Calculated properties

| formula | symmetry | method | computed E_gap [eV] | experiment |
|---|---|---|---|---|
| RbTlBi2Se4 | R-3m | hybrid DFT (HSE06) | 1.0 | - |
| Li4MgO3 | R-3m | DD-r2SCANH | 9.0 | - |
| MgAlBO4 | P1 | hybrid DFT (HSE06) | 7.5 | - |
| Ca4PBr5 | C2/m | r2SCAN+rVV10 | 2.3 | - |
| CaIr2O4 | Fd-3m | hybrid DFT (HSE06) | 2.9 | - |
| Sr3SiN3 | R-3 | G0W0 with spin-orbit coupling | 0.6 | - |
| KBa5(BO3)3Te | I4/mcm | hybrid DFT (HSE06) | 2.2 | - |
| Ag2SnSe3 | Cc | hybrid DFT (HSE06) | 1.1 | Ag2SnSe3 (phase not stated): band gap = 0.81 eV (293 K, photoelectric gap, photoconductivity) |
| Ag4HgGe2S7 | Cc | hybrid DFT (HSE06) | 1.7 | - |
| GdYSiO5 | P21/c | hybrid DFT (HSE06) | 6.5 | - |
| Sn3Ta2NbS6 | P63 | hybrid DFT (HSE06) | 0.0 | - |
| Zn2NiO4 | P4122 | hybrid DFT (HSE06) | 2.2 | - |